Dy₅Ni₂Sb in I4/mcm
functional: DFT-r2SCAN
absorption of a small sphere in water (400 to 700 nm): 20 μm²/μm³
absorption of a small sphere in water (700 to 1350 nm): 5.8 μm²/μm³

La₆Ir₂Se₃S in C2/m
functional: r2SCAN+rVV10
absorption of a small sphere in water (400 to 700 nm): 7.7 μm²/μm³
absorption of a small sphere in water (700 to 1350 nm): 13 μm²/μm³